Formula, Space group, System, Method, Remark, Result
β-silicon nitride, "P63/m, no. 176", "O interstitial adjacent to substitutional Mg on the Si site, charge -1, spin 1/2, about Cs symmetry, nucleus: N with 1 O at 1.34 Å, 2 Si at 1.79 Å and 1 Mg at 2.22 Å, 1.34 Å from the atom with the most spin", HSE06, -, isotropic ¹⁴N hyperfine coupling a 14.8 MHz; axial ¹⁴N hyperfine coupling b (A∥ = a + 2b) 14.8 MHz; quadrupole coupling eQVzz/h of ¹⁴N 4.29 MHz; field-gradient asymmetry η 0.04; net spin on the atom (in its Voronoi cell) 0.270 electrons; net s spin on the atom (in its PAW sphere) 0.008 electrons
hafnium silicate, "I41/amd, no. 141", "substitutional N on the O site adjacent to substitutional Al on the Si site, charge +1, spin 1/2, about C1 symmetry, nucleus: N with 1 O at 1.43 Å, 1 Al at 1.94 Å and 1 Hf at 2.15 Å, part of the defect and with the most spin", DD-PBE0 on HSE06 geometries, this charge is never the stable one, isotropic ¹⁴N hyperfine coupling a 38.1 MHz; axial ¹⁴N hyperfine coupling b (A∥ = a + 2b) 43.7 MHz; quadrupole coupling eQVzz/h of ¹⁴N -7.80 MHz; net spin on the atom (in its Voronoi cell) 0.839 electrons
wurtzite AlN, P63mc, "Mg on Al's site next to a vacancy of Al, charge -1, spin 3/2, about Cs symmetry, nucleus: N with 2 Al at 1.83 Å and 1 Mg at 2.02 Å, with the most spin", PBEsol on HSE06 geometries, -, isotropic ¹⁴N hyperfine coupling a 7.90 MHz; axial ¹⁴N hyperfine coupling b (A∥ = a + 2b) 10.1 MHz; quadrupole coupling eQVzz/h of ¹⁴N 4.81 MHz; net spin on the atom (in its Voronoi cell) 0.730 electrons
wurtzite GaN, P63mc, "Sr on Ga's site, charge 0, spin 1/2, about Cs symmetry, nucleus: N with 4 Ga at 1.92 to 1.96 Å, 2.82 Å from the atom with the most spin, mean of 2 alike", r²SCAN on HSE06 geometries, in a test radical the isotropic part was over 25% off the all-electron value, isotropic ¹⁴N hyperfine coupling a 4.69 MHz; axial ¹⁴N hyperfine coupling b (A∥ = a + 2b) 3.19 MHz
h-BN, P63/mmc, "N on B's site, at the measured lattice, charge -1, spin 1/2, about Cs symmetry, nucleus: N with 2 N at 1.42 Å, part of the defect and with the most spin", HSE06, "a lower, rearranged state exists", isotropic ¹⁴N hyperfine coupling a 53.5 MHz; axial ¹⁴N hyperfine coupling b (A∥ = a + 2b) 37.9 MHz; quadrupole coupling eQVzz/h of ¹⁴N 4.87 MHz; field-gradient asymmetry η 0.13; net spin on the atom (in its Voronoi cell) 0.616 electrons; net s spin on the atom (in its PAW sphere) 0.026 electrons
sinoite (disilicon dinitride oxide), -, "O on the N site adjacent to substitutional Al on the Si site, charge +1, spin 1/2, about C1 symmetry, nucleus: N with 2 Si at 1.70 to 1.71 Å and 1 Al at 1.78 Å, 2.87 Å from the atom with the most spin", r²SCAN on HSE06 geometries, in a test radical the isotropic part was over 25% off the all-electron value, isotropic ¹⁴N hyperfine coupling a 7.65 MHz; axial ¹⁴N hyperfine coupling b (A∥ = a + 2b) 3.94 MHz
hexagonal lanthanum oxide, "P-3m1, no. 164", "substitutional N on the O site adjacent to substitutional N on the O site, charge -1, spin 1/2, on the O site with 6 La at a mean 2.73 Å and the O site with 4 La at a mean 2.39 Å, about Cs symmetry, nucleus: N with 6 La at 2.73 to 2.79 Å, 1 O at 3.07 Å and 1 N at 3.12 Å, part of the defect and with the most spin", DD-PBE0 on HSE06 geometries, this charge is never the stable one, isotropic ¹⁴N hyperfine coupling a 13.2 MHz; axial ¹⁴N hyperfine coupling b (A∥ = a + 2b) 34.7 MHz; quadrupole coupling eQVzz/h of ¹⁴N 6.01 MHz; net spin on the atom (in its Voronoi cell) 0.857 electrons
cubic yttrium oxide, -, "Y vacancy adjacent to substitutional N on the O site, charge -1, spin 1/2, on the Y site with 6 O at a mean 2.28 Å, about C1 symmetry, nucleus: N with 1 O at 1.38 Å and 2 Y at 2.41 to 2.55 Å, part of the defect and with the most spin", PBEsol on HSE06 geometries, this charge is never the stable one, isotropic ¹⁴N hyperfine coupling a 17.7 MHz; axial ¹⁴N hyperfine coupling b (A∥ = a + 2b) 31.4 MHz; quadrupole coupling eQVzz/h of ¹⁴N -6.48 MHz; net spin on the atom (in its Voronoi cell) 0.667 electrons